Calculated properties

r²SCAN on r²SCAN+rVV10 geometries predicts that intact adsorbed SiMe3(OMe) on bare NiSi(010), in the setting Pnma, whose b is the shortest axis (coverage 0.89 per nm²) (remark: the thin slab distorts; the surface is metastable, as it has a lower form) has a WF after adsorption of 3.34 eV.
r²SCAN on r²SCAN+rVV10 geometries gives reacted WF6 (split into F5W (on Al and Ni) and F (on Al)) on bare NiAl(110) (coverage 1.08 per nm²) (remark: other products may be lower) a WF after adsorption of 5.22 eV.
r²SCAN on r²SCAN+rVV10 geometries predicts that reacted SiMe3Cl (split into C3H9Si (on O) and Cl (on Ir)) on Ir(111) with one fcc-bound O atom per four top-layer Ir atoms (2×2 periodicity) (coverage = 0.98/nm2) (remark: other products may be lower) has a WF after adsorption of 5.15 eV.
r²SCAN on r²SCAN+rVV10 geometries predicts that intact adsorbed NO on Ru(0001), with a full layer of H in fcc hollows (coverage 0.99 per nm²) (remark: a bond of the surface opens) has a WF after adsorption of 5.25 eV.
r²SCAN on r²SCAN+rVV10 geometries predicts that reacted MoF6 (split into F5Mo (on Al and Ru) and F (on Al and Ru)) on bare, unpassivated (110) RuAl (coverage = 1.00/nm2) (remark: other products may be lower) has a WF after adsorption of 5.25 eV.
r²SCAN on r²SCAN+rVV10 geometries predicts that intact adsorbed thiophene on Mo(110) (clean surface) (coverage = 0.89/nm2) (remark: at best metastable, as a reacted form is lower) has a WF after adsorption of 4.01 eV.
r²SCAN on r²SCAN+rVV10 geometries predicts that the adsorbed product of the step RuCp2 → Ru(C5H5)* + C5H5* on bare Cu(111) (coverage 1.14 per nm²) (remark: the product may have lower forms) has a WF after adsorption of 3.80 eV.
r²SCAN on r²SCAN+rVV10 geometries predicts that intact adsorbed HCOOH on bare, unpassivated (100) TiN (coverage = 0.86/nm2) (remark: at best metastable, as a reacted form is lower) has a WF after adsorption of 2.66 eV.
r²SCAN on r²SCAN+rVV10 geometries predicts that reacted O3 (split into 3 × O (on Si and Ti)) on clean C54-TiSi₂(001) slab (coverage = 0.64/nm2) (remark: the thin slab distorts; the surface is metastable, as it has a lower form; other products may be lower) has a WF after adsorption of 4.24 eV.
r²SCAN on r²SCAN+rVV10 geometries predicts that the adsorbed product of the step O2 → O* + O* (O2 dissociates at its O-O bond) on Rh(111) (clean surface) (coverage = 1.01/nm2) (remark: the product may have lower forms) has a WF after adsorption of 5.44 eV.
r²SCAN on r²SCAN+rVV10 geometries predicts that intact adsorbed EtOH on W(110) (clean surface) (coverage = 0.88/nm2) has a WF after adsorption of 3.90 eV.
r²SCAN on r²SCAN+rVV10 geometries predicts that intact adsorbed HfCp(NMe2)3 on distorted form of the adsorbate-free c-TaN(100) surface (coverage = 0.65/nm2) (remark: the thin slab distorts; the surface is metastable, as it has a lower form; a bond of the surface opens) has a WF after adsorption of 2.89 eV.
r²SCAN on r²SCAN+rVV10 geometries predicts that intact adsorbed OH on Al(111) (clean surface) (coverage = 0.91/nm2) has a WF after adsorption of 3.68 eV.
r²SCAN on r²SCAN+rVV10 geometries gives intact adsorbed H2O on clean Si-Co-Si trilayer-terminated CoSi₂(111) (coverage = 0.91/nm2) a WF after adsorption of 4.64 eV.